Computed values

PBEsol gives CuAu-I Ga0.5Al0.5As (+1.6% uniaxial strain along [001]) a longitudinal speed of sound in a polycrystal of 5.259 km/s, a transverse speed of sound in a polycrystal of 3.030 km/s and an elastic Debye temperature of 352.7 K.
PET-OMAD-S (machine-learned potential) gives half-Heusler ScAuSn in F-43m a longitudinal speed of sound in a polycrystal of 4.101 km/s, a transverse speed of sound in a polycrystal of 2.195 km/s and an elastic Debye temperature of 260.5 K.
PET-MAD-S 1.6 (machine-learned potential) gives Ta3HfC4 in Pm-3m a longitudinal speed of sound in a polycrystal of 5.683 km/s, a transverse speed of sound in a polycrystal of 3.283 km/s and an elastic Debye temperature of 482.6 K.
PBEsol gives tetragonal ordered ZnS0.5Te0.5 in P-4m2 (+1.2% biaxial strain in the (001) plane) a longitudinal speed of sound in a polycrystal of 4.337 km/s, a transverse speed of sound in a polycrystal of 2.320 km/s and an elastic Debye temperature of 269.1 K.